Computed values

Crystal; Symmetry; Case; Theory; Remark; Result
trigonal Al₂In₄PSb₅; P3m1; -; PET-MAD-S 1.6 (machine-learned potential); -; "arithmetic mean of the Voigt and Reuss shear moduli 23.15 GPa; aggregate Young's modulus Y (VRH) 59.83 GPa; single-crystal elastic constant C11 80.26 GPa; single-crystal elastic constant C12 33.64 GPa; single-crystal elastic constant C13 26.74 GPa; single-crystal elastic constant C33 98.18 GPa"
cubic AlLa; Pm3̄m; -; r2SCAN; -; volume 27.7 Å3/atom
rhombohedral BaPd₂Zn; R3̄m; -; r2SCAN+rVV10; -; volume 22.9 Å3/atom
tetragonal Br₅Rb₄Tl; I4; -; r2SCAN; -; calculated band gap 4.23 eV
monoclinic Cd₃HgTe₆Zn₂; Cm; -; LDA; -; calculated band gap 0.53 eV
tetragonal ordered LuSi₀.₂₅Ge₀.₇₅S; I4̄2m; -; PBEsol; -; "electronic density of states near the Fermi level (within about 0.4 eV) 0.308 states/eV per atom; arithmetic mean of the Voigt and Reuss shear moduli 61.54 GPa; aggregate Young's modulus Y (VRH) 151.5 GPa; highest Γ-point phonon frequency of the simulation cell 315.3 cm-1; mixing enthalpy with respect to P4/nmm LuGeS and P4/nmm LuSiS 2.633 meV per atom; Poisson's ratio (Hill) 0.231"
trigonal ClO₆PtRb; P312; ε_[0001] = +1%, uniaxial; r2SCAN; without LO-TO splitting; highest optical phonon frequency at Γ 749 cm-1
Gd2BiO2; I4/mmm; +2% biaxial strain in the (001) plane, other dimensions held; r2SCAN; -; magnetization M 2.80 μB per atom
orthorhombic AsGeMgP; I2₁2₁2₁; constrained to the MgSnPAs lattice; TASK; -; calculated band gap 1.65 eV
AlB2-type B₂Mg; -; ε_[112̄0] = +3%, uniaxial; r2SCAN; -; "electronic density of states near the Fermi level (within about 0.2 eV) 0.224 states/eV per atom; ⟨vF⟩ 8.635 10⁵ m/s; E(ε) − E(0) 11.52 meV per atom; stress along the uniaxial loading direction (positive for tension) 12.41 GPa"
Na2TeCl4I2; I4/m; -; r2SCAN; doubtful; average electron effective mass 0.18 m0
rhombohedral O₆PbSc₂Sn; R3̄; -; PBEsol; -; calculated band gap 3.13 eV
tetragonal AlPt₂; I4/mmm; -; r2SCAN; -; electron-phonon resistivity at 300 K 4.9 micro-ohm cm
trigonal Cs₂F₆Ti; P3̄m1; constrained to the Cs₂HfF₆ lattice; HSE06; -; calculated direct band gap 7.284 eV
trigonal GeI₆SbTl; P312; -; r2SCAN; -; volume 43.7 Å3/atom
trigonal ordered Na₀.₅Li₀.₅TaS₂; P3̄m1; ε_biax = -1.5% in the (0001) plane; HSE06; -; calculated band gap 1.09 eV
tetragonal PbTa₃; P4/mmm; -; HISS; -; "electronic density of states near the Fermi level (within about 0.2 eV) 0.359 states/eV per atom; ⟨vF⟩ 4.836 10⁵ m/s"
tetragonal Pd₅SiY; P4/mmm; -; r2SCAN; -; volume 16.3 Å3/atom
orthorhombic NiPd₅Ta₄; Cmmm; -; PET-OMat-S (machine-learned potential); -; bulk modulus B 182 GPa
monoclinic SSc₃Se; P2/m; -; LDA; -; formation enthalpy -1.58 eV atom⁻¹
monoclinic ordered Ba₀.₂₅Ca₀.₇₅PAs; Cm; -; BEEF-vdW; -; formation enthalpy -0.70 eV atom⁻¹
orthorhombic HfN₂V₃; Amm2; -; LDA; -; electronic density of states near the Fermi level (within about 0.2 eV) 0.879 states/eV per atom
tetragonal ordered Hf₀.₅Zr₁.₅Hg; P4mm; -; PET-OMAD-S (machine-learned potential); without LO-TO splitting; highest optical phonon frequency at Γ 193 cm-1
Ti2MoGa; P4/mmm; on the lattice of Ti2MoAl; r2SCAN; -; "electronic density of states near the Fermi level (within about 0.2 eV) 0.628 states/eV per atom; ⟨vF⟩ 3.785 10⁵ m/s"